Computed values

- cubic Y2O3 (Ia-3), Al on Y's site next to Al on Y's site, charge 0, C1 symmetry: r2SCAN meta-GGA (remark: the structure may be metastable in r2SCAN) average Al–O bond length (4 bonds) for the defect Al atom closer to its nearest O 1.849 Å, ⟨d(Al–O)⟩ (2 neighbors, defect Al with the larger minimum Al–O distance) 1.856 Å, total spin magnetic moment 0 μ_B